First-principles data

LiSb3O4Br2 in No. 38, -1% biaxial strain in the (100) plane
functional: DFT-PBEsol
harmonic mean of the directional hole effective masses: 0.737 m₀
E(ε) − E(0): 1.444 meV per atom
direction-averaged in-plane stress σ_ip (positive for tension): -1.379 GPa

Ta2SnO6 in No. 15, at 5 GPa
functional: DFT-r2SCAN
harmonic mean of the directional hole effective masses: 1.105 m₀

SnB2O3F2 in No. 157
functional: TASK
remark: doubtful
harmonic mean of the directional hole effective masses: 1.638 m₀

Ba2ZrS2Te2 in I4/mmm
functional: LAK
harmonic mean of the directional hole effective masses: 0.345 m₀

CH4N2Se in No. 129, at 0.5 GPa
functional: rev-vdW-DF2
harmonic mean of the directional hole effective masses: 1.586 m₀

Pb5Ge3O8 in No. 8
functional: DFT-r2SCAN
remark: doubtful
harmonic mean of the directional hole effective masses: 1.601 m₀

MgCdZnSe3 in P63mc, at 6 GPa
functional: DFT-PBEsol
harmonic mean of the directional hole effective masses: 0.348 m₀
median of the energy distribution of optical transitions: 5.548 eV

barium thioaluminate (BaAl2S4) in No. 97
functional: DFT-PBEsol
remark: doubtful
harmonic mean of the directional hole effective masses: 1.122 m₀

AgSbS16F6 in No. 15, at 0.5 GPa
functional: r2SCAN+D3(BJ)-ATM
remark: doubtful
harmonic mean of the directional hole effective masses: 4.729 m₀

C4Br4S3 in No. 2, -1.5% biaxial strain in the (010) plane
functional: rVV10
remark: doubtful
harmonic mean of the directional hole effective masses: 2.995 m₀

Ag2ZnGa2S5 in No. 8, -1.5% biaxial strain in the (001) plane
functional: DFT-r2SCAN
harmonic mean of the directional hole effective masses: 0.801 m₀
E(ε) − E(0): 2.714 meV per atom
direction-averaged in-plane stress σ_ip (positive for tension): -1.342 GPa

CIN in No. 59, at 1.5 GPa
functional: TASK
harmonic mean of the directional hole effective masses: 1.039 m₀

Zn2AlNS2 in No. 36
functional: DFT-r2SCAN
harmonic mean of the directional hole effective masses: 0.594 m₀

CB4Cl6O in R3m, at 1.5 GPa
functional: BEEF-vdW
remark: doubtful
harmonic mean of the directional hole effective masses: 6.661 m₀

Na2LiAsSe4 in No. 82
functional: DFT-PBEsol
harmonic mean of the directional hole effective masses: 0.895 m₀
median of the energy distribution of optical transitions: 4.473 eV

C2Cl4N3P in No. 63
functional: TASK
remark: doubtful
harmonic mean of the directional hole effective masses: 2.543 m₀